First-principles data

Calculations on Si substituting for Al in Sc2Al in P63/mmc (1 in 12) with DFT (PBEsol) yield a density of states within about 0.4 eV of the Fermi level of 1.129 states/eV per atom.

Calculations on a V_{N}[0] center (site 4 of 5) in trigonal Ga6N5As in No. 156 (36 atoms/cell) with DFT (PBEsol) yield a mean outward shift of the defect site's first shell of neighbours of -0.092 Å and a largest shift of a host atom of 0.184 Å.

Calculations on the (0 1 0) surface plane of monoclinic ordered In0.2Ga0.8P in No. 8 (5.8 Å slab) with DFT (r2SCAN) yield an electron affinity of 4.8 eV.

With DFT (PBE), we obtain for the (11-20) surface plane of CuPt-type In0.5Al0.5P (10.1 Å slab) a surface energy of 0.7 J/m².

With SCAN, we obtain for the (0 1 0) surface plane of orthorhombic HfZrTi2O8 in No. 44 (10.1 Å slab) an ionization energy of 7.4 eV.

With AM05, we obtain for a Sb_{Ge} center (site 1 of 2) in 4H-Ge (1 of 32 replaced) a calculated gap between filled and empty levels of 0.000 eV.

With DFT (PBEsol), we obtain for a two-dimensional crystal of triclinic AuH4CoO4 in No. 2 (1L nanosheet) an ionization energy of 3.4 eV.

Calculations on trigonal InAlCO in No. 156 with DFT (PBEsol) yield a formation energy of -0.6 eV per atom.